DFT results

Task: estimate the r²SCAN+U and HSE06 result for the zinc nickel tungsten oxide ZnNi2WO6 in R3.
Answer: highest longitudinal piezoelectric constant e 3.20 C/m2, largest longitudinal piezoelectric charge coefficient 27.6 pC/N, highest piezoelectric d constant for shear deformation 49.5 pC/N, magnitude of the hydrostatic piezoelectric coefficient dh 24.2 pC/N, highest longitudinal piezoelectric coefficient g 119 mV m/N and maximum piezoelectric coupling k² for the thickness mode 24.9 %

Task: estimate the r2SCAN result for ordered In0.5Al0.5P in I-42d.
Answer: highest longitudinal piezoelectric constant e 0.03 C/m2, largest longitudinal piezoelectric charge coefficient 0.3 pC/N, highest piezoelectric d constant for shear deformation 0.7 pC/N, magnitude of the hydrostatic piezoelectric coefficient dh 0.0 pC/N, highest longitudinal piezoelectric coefficient g 3.2 mV m/N and maximum piezoelectric coupling k² for the thickness mode 0.0 %

Q: What does r²SCAN+rVV10 and r²SCAN give for In5AgTe4Se4 in P-42m?
A: The highest longitudinal piezoelectric constant e is 0.20 C/m2, the largest longitudinal piezoelectric charge coefficient is 5.1 pC/N, the highest piezoelectric d constant for shear deformation is 9.5 pC/N, the magnitude of the hydrostatic piezoelectric coefficient dh is 0.0 pC/N, the highest longitudinal piezoelectric coefficient g is 46.2 mV m/N and the maximum piezoelectric coupling k² for the thickness mode is 0.6 %.

Task: estimate the r2SCAN result for Zn2(BO3)(OH) in P21.
Answer: highest longitudinal piezoelectric constant e 0.78 C/m2, largest longitudinal piezoelectric charge coefficient 8.5 pC/N, highest piezoelectric d constant for shear deformation 14.5 pC/N, magnitude of the hydrostatic piezoelectric coefficient dh 13.2 pC/N, highest longitudinal piezoelectric coefficient g 167 mV m/N and maximum piezoelectric coupling k² for the thickness mode 8.2 %

Q: What does r²SCAN and HSE06 give for the zinc manganese sulfide Zn4MnS5 in P3m1?
A: The highest longitudinal piezoelectric constant e is 0.17 C/m2, the largest longitudinal piezoelectric charge coefficient is 2.2 pC/N, the highest piezoelectric d constant for shear deformation is 4.7 pC/N, the magnitude of the hydrostatic piezoelectric coefficient dh is 0.6 pC/N, the highest longitudinal piezoelectric coefficient g is 30.6 mV m/N and the maximum piezoelectric coupling k² for the thickness mode is 0.3 %.

Q: What does r²SCAN+U and HSE06 give for Rb2V3O8 in P4bm?
A: The highest longitudinal piezoelectric constant e is 0.38 C/m2, the largest longitudinal piezoelectric charge coefficient is 12.1 pC/N, the highest piezoelectric d constant for shear deformation is 25.5 pC/N, the magnitude of the hydrostatic piezoelectric coefficient dh is 8.0 pC/N, the highest longitudinal piezoelectric coefficient g is 200 mV m/N and the maximum piezoelectric coupling k² for the thickness mode is 4.9 %.

Q: What does r2SCAN give for CaB3O6H in Pna2_1?
A: The highest longitudinal piezoelectric constant e is 0.84 C/m2, the largest longitudinal piezoelectric charge coefficient is 4.9 pC/N, the highest piezoelectric d constant for shear deformation is 5.6 pC/N, the magnitude of the hydrostatic piezoelectric coefficient dh is 3.3 pC/N, the highest longitudinal piezoelectric coefficient g is 66.2 mV m/N and the maximum piezoelectric coupling k² for the thickness mode is 5.0 %.

Task: estimate the r²SCAN+rVV10 and HSE06 result for GdNO5H2 in P2_1.
Answer: highest longitudinal piezoelectric constant e 0.35 C/m2, largest longitudinal piezoelectric charge coefficient 3.7 pC/N, highest piezoelectric d constant for shear deformation 6.2 pC/N, magnitude of the hydrostatic piezoelectric coefficient dh 3.3 pC/N, highest longitudinal piezoelectric coefficient g 54.5 mV m/N and maximum piezoelectric coupling k² for the thickness mode 1.6 %

Q: What does r2SCAN give for BaCO3 in R3m?
A: The highest longitudinal piezoelectric constant e is 0.60 C/m2, the largest longitudinal piezoelectric charge coefficient is 23.7 pC/N, the highest piezoelectric d constant for shear deformation is 21.6 pC/N, the magnitude of the hydrostatic piezoelectric coefficient dh is 16.7 pC/N, the highest longitudinal piezoelectric coefficient g is 336 mV m/N and the maximum piezoelectric coupling k² for the thickness mode is 14.8 %.

Q: What does r2SCAN give for the yttrium titanium oxide Y2Ti2O7 in Cmc2_1?
A: The highest longitudinal piezoelectric constant e is 2.59 C/m2, the magnitude of the hydrostatic piezoelectric coefficient dh is 10.3 pC/N, the highest longitudinal piezoelectric coefficient g is 99.0 mV m/N, the maximum piezoelectric coupling k² for the thickness mode is 14.5 %, the largest thin-film piezoelectric coefficient e31,f is 5.01 C/m2 and the maximum harvesting FOM (e31,f)²/(ε_0ε_r) is 52.3 GPa.

Q: What does r2SCAN give for the lead zirconium titanium oxide Pb3Zr2TiO9 in Cm?
A: The highest longitudinal piezoelectric constant e is 6.74 C/m2, the magnitude of the hydrostatic piezoelectric coefficient dh is 20.4 pC/N, the highest longitudinal piezoelectric coefficient g is 114 mV m/N, the maximum piezoelectric coupling k² for the thickness mode is 33.8 %, the maximum TSM electromechanical coupling k² is 63.2 % and the largest thin-film piezoelectric coefficient e31,f is 10.3 C/m2.

Q: What does r2SCAN give for the zirconium tungsten nitride Zr3WN6 in Cmc2_1?
A: The highest longitudinal piezoelectric constant e is 0.70 C/m2, the largest longitudinal piezoelectric charge coefficient is 2.1 pC/N, the highest piezoelectric d constant for shear deformation is 4.6 pC/N, the magnitude of the hydrostatic piezoelectric coefficient dh is 0.0 pC/N, the highest longitudinal piezoelectric coefficient g is 8.4 mV m/N and the maximum piezoelectric coupling k² for the thickness mode is 0.4 %.

Task: estimate the r²SCAN+U and HSE06 result for MnScF7 in P21.
Answer: highest longitudinal piezoelectric constant e 0.12 C/m2, largest longitudinal piezoelectric charge coefficient 0.6 pC/N, highest piezoelectric d constant for shear deformation 2.3 pC/N, magnitude of the hydrostatic piezoelectric coefficient dh 0.7 pC/N, highest longitudinal piezoelectric coefficient g 7.0 mV m/N and maximum piezoelectric coupling k² for the thickness mode 0.3 %

Task: estimate the r2SCAN result for SrMg2MoN4 in Pmn21.
Answer: highest longitudinal piezoelectric constant e 0.76 C/m2, largest longitudinal piezoelectric charge coefficient 7.3 pC/N, highest piezoelectric d constant for shear deformation 17.3 pC/N, magnitude of the hydrostatic piezoelectric coefficient dh 2.0 pC/N, highest longitudinal piezoelectric coefficient g 68.7 mV m/N and maximum piezoelectric coupling k² for the thickness mode 3.3 %

Q: What does r2SCAN give for ordered In0.75Ga0.25N in Cm?
A: The highest longitudinal piezoelectric constant e is 1.01 C/m2, the largest longitudinal piezoelectric charge coefficient is 6.0 pC/N, the highest piezoelectric d constant for shear deformation is 9.4 pC/N, the magnitude of the hydrostatic piezoelectric coefficient dh is 0.3 pC/N, the highest longitudinal piezoelectric coefficient g is 45.0 mV m/N and the maximum piezoelectric coupling k² for the thickness mode is 3.0 %.

Task: estimate the r2SCAN result for Zn2GeSe4 in I-42m.
Answer: highest longitudinal piezoelectric constant e 0.06 C/m2, largest longitudinal piezoelectric charge coefficient 1.0 pC/N, highest piezoelectric d constant for shear deformation 3.7 pC/N, magnitude of the hydrostatic piezoelectric coefficient dh 0.0 pC/N, highest longitudinal piezoelectric coefficient g 12.3 mV m/N and maximum piezoelectric coupling k² for the thickness mode 0.1 %